DFT results

Sr2Al3Ge (space group R-3m) (with the lattice vectors of Sr2Al3Sn) was studied in DFT (PBEsol), where its electronic density of states near the Fermi level (within about 0.2 eV) equals 0.457 states/eV per atom, its unscreened plasma energy averaged over polarisation directions equals 4.594 eV, its Drude ħω_p (ab-plane component) equals 4.624 eV, its c-axis Drude plasma frequency equals 4.533 eV, its orientation-averaged ρλ product equals 15.15 10⁻¹⁶ Ω m² and its product of resistivity and electron mean free path in the ab plane equals 15.34 10⁻¹⁶ Ω m².

Ga2BP3 (space group P3m1) (-1.2% uniaxial strain along [0001]) was studied in PET-OMat-S (machine-learned potential), where its ΔE vs. the undeformed cell equals 1.644 meV/atom and its uniaxial stress (tension positive) equals -2.467 GPa.

CoSn2 (space group I4/mcm) was studied in DFT (r2SCAN), where its electronic density of states near the Fermi level (within about 0.4 eV) equals 0.509 states/eV per atom, its unscreened plasma energy averaged over polarisation directions equals 4.667 eV, its Drude ħω_p (ab-plane component) equals 5.021 eV, its c-axis Drude plasma frequency equals 3.861 eV, its orientation-averaged ρλ product equals 13.96 10⁻¹⁶ Ω m² and its product of resistivity and electron mean free path in the ab plane equals 12.14 10⁻¹⁶ Ω m².

CaMg2Sb2 (space group C2/m) was studied in DFT (PBEsol), where its calculated electronic band gap equals 0.67 eV.

Within DFT (r2SCAN), Fe9Ge (space group C2/m) is found to have a shortest bond length from Fe to its first coordination sphere of 2.447 Å and a longest Fe bond length in the first coordination shell of 2.973 Å.

VCoSi (space group F-43m) ((001) plane strained biaxially by +2.4%) was studied in DFT (r2SCAN), where its lowest zone-centre optic mode frequency (negative when imaginary) equals 281.1 cm⁻¹, its directionally averaged lattice thermal conductivity κL at 300 K equals 48.82 W/(m·K), its 300 K lattice thermal conductivity (LTC) transverse to the c axis equals 46.35 W/(m·K), its phonon thermal conductivity along the c-axis at 300 K equals 53.77 W/(m·K) and its average lattice thermal conductivity of the isotopically pure crystal at 300 K equals 49.62 W/(m·K).

SrCuSn (space group P6_3/mmc) (with the lattice vectors of SrCuGe) was studied in M06-SX, where its calculated electronic band gap equals 0.00 eV.

Within DFT (r2SCAN), GeZr2C3 (space group P3m1) is found to have a mean atomic volume of 15.0 Å³/atom.

ordered Hf0.2Ti0.8S2 (space group C2/m) ((001) plane strained biaxially by +0.8%) was studied in GW (G0W0@r2SCAN), where its calculated electronic band gap equals 1.01 eV.

Ir2SnPb3 (space group Pn-3m) was studied in DFT (PBEsol), where its mean atomic volume equals 23.3 Å³/atom.

YNbO4 (yttrium orthoniobate) (space group Cmmm) was studied in MACE-MPA-0 (machine-learned potential), where its lowest zone-centre optic mode frequency (negative when imaginary) equals -211.2 cm⁻¹.

Na2CaZnF6 (space group Fm-3m) was studied in DFT (r2SCAN) (remark: without LO-TO splitting), where its highest optical phonon frequency at Γ equals 555 cm⁻¹.

TaPtAl (space group F-43m) was studied in DFT (PBEsol), where its elastic tensor component C44 equals 101.1 GPa, its Poisson's ratio νH in the Hill approximation equals 0.307, its polycrystalline P-wave velocity equals 4.953 km/s, its shear sound speed (polycrystalline) equals 2.614 km/s and its Debye temperature ΘD from the average sound velocity equals 331.4 K.

Within DFT (PBEsol), Ca4TeSeF4 (space group Cmmm) ((001) plane strained biaxially by +3%) (remark: without LO-TO splitting) is found to have a highest optical phonon frequency at Γ of 373 cm⁻¹.

Ti3Te5Se (space group R3) was studied in optB88-vdW, where its mean atomic volume equals 27.6 Å³/atom.

Within DFT (PBEsol), TaRuNi4 (space group F-43m) is found to have a length of lattice vector a of 6.569 Å, a density ρ of 12.11 g/cm3 and a mean distance to the closest neighbouring atom of 2.448 Å.